DFT results

crystal & space group & theory & result \\
\hline
triclinic Lu2Cu(SO4)2(TeO3)2 & P-1, no. 2 & DFT-r2SCAN & hole effective mass at 4° from the c axis 12 m_e \\
triclinic C24H22Na2O12P4 & P-1, no. 2 & r²SCAN+rVV10 & hole effective mass along [1−10] 4.1 m_e; m_h* at 30° from [110] 32 m_e \\
CaPtO3 & R-3 & DFT-r2SCAN & ab-plane hole mass 3.5 m_e; c-axis hole mass m_h,c 7.3 m_e \\
triclinic KTlF3 & P-1, no. 2 & DFT-r2SCAN & hole effective mass at 10° from the c axis 1.4 m_e; m_h* at 11° from [1−10] 1.5 m_e; m_h* at 8° from [11−1] 2.9 m_e \\
triclinic Er7C2NI12 & P-1, no. 2 & r²SCAN+rVV10 & hole effective mass at 2° from the a axis 3.8 m_e; hole effective mass at 18° from the normal to the ac plane 16 m_e; hole effective mass m_h* at 4° from the (001) normal 41 m_e \\
YNb3Se6 & P63/mcm & DFT-r2SCAN & ab-plane hole mass 0.64 m_e; c-axis hole mass m_h,c 0.47 m_e \\
tetragonal K5Nb(CN)8 & I-4, no. 82 & DFT-r2SCAN & ab-plane hole mass 4.3 m_e; c-axis hole mass m_h,c 30 m_e \\
double perovskite NaLa2IrO6 & - & DFT-r2SCAN & hole effective mass at 8° from the c axis 14 m_e; hole eff. mass (8° from bc-plane normal) 28 m_e \\
tetragonal Al2TeS2 & I41md, no. 109 & r²SCAN+rVV10 & ab-plane hole mass 1.8 m_e; c-axis hole mass m_h,c 9.3 m_e \\
Pt(NH3)4Cl2·4NH3 & P21/c & r²SCAN+rVV10 & hole eff. mass (4° from bc-plane normal) 38 m_e \\
monoclinic KMnInBr4 & P21/m, no. 11 & r²SCAN+U+rVV10 & hole effective mass m_h* at 4° from the (001) normal 1.6 m_e; b-axis hole effective mass 2.7 m_e; hole effective mass at 4° from the a axis 3.9 m_e \\
HgZnCoF6 & P-31c & r²SCAN+U & ab-plane hole mass 20 m_e; c-axis hole mass m_h,c 18 m_e \\